## RbBrCl$_2$ in P6$_3$/mmc, point defect Te$_{\mathrm{Br}}$, 1 in every 8 substituted
DFT-LDA results
remark: doubtful: it includes the strain energy of another functional's geometry
substitutional energy: 1.35 eV

## YIrSn in Pnma, point defect Pt$_{\mathrm{Ir}}$, 1 in every 8 substituted
TM results
remark: doubtful: it includes the strain energy of another functional's geometry
substitutional energy: -0.71 eV

## BiSbTe in Pnma, point defect Si$_{\mathrm{Sb}}$, 1 in every 8 substituted
DFT-LDA results
remark: doubtful: it includes the strain energy of another functional's geometry
substitutional energy: 0.91 eV

## wurtzite-stannite MgCu$_2$SiS$_4$, point defect Mo$_{\mathrm{Si}}$, 1 in every 4 substituted
DFT (r2SCAN) results
substitutional energy: 1.34 eV

## B2 VRu in Pm$\bar{3}$m, point defect Co$_{\mathrm{V}}$, 1 in every 16 substituted
MACE-MPA-0 (machine-learned potential) results
substitutional energy: -0.01 eV

## NaInGe in F$\bar{4}$3m, point defect Mg$_{\mathrm{Na}}$, 1 in every 8 substituted
DFT (r2SCAN) results
remark: doubtful
substitutional energy: 0.45 eV

## Sc8BiSb5 in I-4, Pb substituting for Sb (site 1 of 2), 1 in 10
DFT (r2SCAN) results
substitutional energy: 1.00 eV

## CaAgRhH$_6$ in F$\bar{4}$3m, point defect Ir$_{\mathrm{Rh}}$, 1 in every 4 substituted
WC results
remark: doubtful: it includes the strain energy of another functional's geometry
substitutional energy: -0.38 eV

## In$_3$SnBi in C2/m, point defect Ga$_{\mathrm{In}}$ (next to 3 Bi, 6 In and 3 Sn), 1 in every 18 substituted
SOGGA11 results
remark: doubtful: it includes the strain energy of another functional's geometry
substitutional energy: 0.26 eV

## 4H(a)-TaSe$_2$, point defect Pt$_{\mathrm{Ta}}$ (site 1 of 3), 1 in every 16 substituted
rVV10 results
remark: doubtful: the cell isn't fully relaxed
substitutional energy: 1.60 eV

## zinc-blende HgSe in F-43m, Cu substituting for Hg, 1 in 16
DFT (r2SCAN) results
substitutional energy: 0.31 eV

## cubic inverse perovskite Ca$_3$GeO, point defect As$_{\mathrm{O}}$, 1 in every 7 substituted
rev-vdW-DF2 results
remark: doubtful: it includes the strain energy of another functional's geometry
substitutional energy: 7.11 eV

## HfTaNb2C4 in R3m, O substituting for C (next to 3 Hf and 3 Nb), 1 in 16
hybrid DFT (HSE06) results
substitutional energy: -2.98 eV

## A15 Mo$_3$Sn, point defect Zr$_{\mathrm{Mo}}$, 1 in every 24 substituted
rev-vdW-DF2 results
remark: doubtful: it includes the strain energy of another functional's geometry
substitutional energy: -1.07 eV

## AuAg$_5$Zn$_6$ in Cmmm, point defect Ga$_{\mathrm{Zn}}$ (next to 6 Ag and 2 Au), 1 in every 18 substituted
DFT (r2SCAN) results
substitutional energy: 0.24 eV

## Al6As5Sb in P-4m2, Ge substituting for As (site 3 of 3), 1 in 20
hybrid DFT (HSE06) results
remark: doubtful: it includes the strain energy of another functional's geometry
substitutional energy: 2.35 eV

## MAX-phase Ti$_2$GaN, point defect Pb$_{\mathrm{Ti}}$, 1 in every 16 substituted
DFT-LDA results
remark: doubtful: it includes the strain energy of another functional's geometry
substitutional energy: 5.46 eV

## chalcopyrite ZnSiAs2 in I-42d, Bi substituting for As, 1 in 16
PET-OMAD-S (machine-learned potential) results
substitutional energy: 1.24 eV

## RhCoCuAl3 in C2, Ni substituting for Rh, 1 in 4
optB88-vdW results
remark: doubtful: it includes the strain energy of another functional's geometry
substitutional energy: 0.74 eV

## layered perovskite Sr$_2$VO$_4$, point defect Ga$_{\mathrm{V}}$, 1 in every 5 substituted
DFT (r2SCAN) results
substitutional energy: 2.04 eV

## SrBi$_2$O$_4$ in C2/m, point defect Na$_{\mathrm{Sr}}$, 1 in every 4 substituted
rVV10 results
substitutional energy: 4.75 eV

## Y$_{10}$In$_3$Te$_3$ in P$\bar{6}$2m, point defect Br$_{\mathrm{Te}}$, 1 in every 6 substituted
hybrid DFT (HSE06) results
substitutional energy: 1.43 eV

## Sr$_3$CoZnO$_6$ in R$\bar{3}$c, point defect Ga$_{\mathrm{Zn}}$, 1 in every 4 substituted
DFT (PBEsol) results
substitutional energy: -1.67 eV

## TaS$_2$ in R$\bar{3}$m, point defect Br$_{\mathrm{S}}$ (site 2 of 2), 1 in every 16 substituted
DFT-LDA results
substitutional energy: 0.26 eV